formula; space group; system; method; difference between the largest and the smallest expansion along the cell's axes, from 300 K to 1600 K, in dynamics under a universal potential [10⁻⁶/K]
ScNi2Si2; I4/mmm; temperature: 1600; PET-MAD; 23.7
cubic Fe7Ir; Im-3m; temperature: 1600; PET-OMat; 0.0
orthorhombic TiNiAs; Pnma; temperature: 1600; PET-MAD; 4.1